- orthorhombic SrLaAgSi3 (Fmmm): DFT-r2SCAN interband contribution to ε2 at 0.5 eV 22, interband contribution to ε2 at 0.75 eV 20, interband contribution to ε2 at 1 eV 14, interband contribution to ε2 at 1.25 eV 14, interband contribution to ε2 at 1.5 eV 13, interband contribution to ε2 at 2 eV 12
- tetragonal Sr3ScIn4 (P4/mmm): DFT-r2SCAN volume per atom 30.2 Å³/atom
- tetragonal Zr5Fe4Ru (P4/mmm): DFT-r2SCAN (remark: metallic, and in good metals electrons carry most of the heat) B/G ratio 2.20, longitudinal sound velocity vL 5.34 km/s, transverse speed of sound 2.84 km/s, Debye-averaged speed of sound 3.17 km/s, Debye temperature 372 K, κph,min 0.95 W/m·K
- Tl2OsBr2Cl4 (C2/m): r2SCAN+rVV10 electron effective mass m* 4.50 m₀
- monoclinic CaZnAs (C2/m): DFT-r2SCAN ΔE(VB1–VB2) 1.90 eV
- tetragonal BaCu5AuP2 (P4/mmm): DFT-r2SCAN density of states at the Fermi level with spin-orbit coupling 0.23 per eV per atom
- CsTl2In3Br6 (C2/m): r2SCAN+rVV10 shifted to the HSE06 gap refractive index at 589 nm at 10° to the c axis 2.49, refractive index at 589 nm for light polarized along b 2.54, refractive index n for 589 nm light polarised nearly normal to the b–c plane 2.59
- tetragonal SrSn2Sb (P4/mmm): r2SCAN+rVV10 average Bader charge of Sr 1.31 e, average Bader charge of Sn -0.25 e, average Bader charge of Sb -0.80 e